Computed values

calcite-type GaBO3 (space group R-3c), -3% biaxial strain in the (0001) plane by PBE0@PBE → calculated band gap 6.77 eV
cadmium metastannate (space group R32, rhombohedral) by DFT (PBE) → calculated band gap 0.56 eV; vs expt.: CdSnO3 (perovskite): band gap = 3.0 eV
rock-salt ZnTe (space group Fm-3m), on the lattice of MnTe by DFT-LDA → calculated band gap 0.00 eV; vs expt.: unstrained ZnTe (F-43m): band gap = 2.26 eV (bulk)
MoSe2, sheet by DFT (PBEsol) → calculated band gap 1.57 eV
Cd<sub>3</sub>S<sub>2</sub>Se (space group P3m1, trigonal), -1% (0001) biaxial strain by PBE0@PBE → calculated band gap 2.21 eV
Y2GaAlO6 (space group P-6m2), on the lattice of Sc2GaAlO6 by GW (G0W0@PBEsol) → calculated band gap 5.59 eV
lithium hafnate (space group C2/c, monoclinic) by HSE06@PBE → calculated band gap 6.23 eV
W<sub>4</sub>ZrC<sub>5</sub> (space group P-6m2, hexagonal), fixed NbW<sub>4</sub>C<sub>5</sub> cell by DFT (PBE) → calculated band gap 0.00 eV